With HSE06, we obtain for BaPt₂Ag₂Au [Cccm, orthorhombic] a DOS within ~0.4 eV of EF of 0.239 states/eV per atom.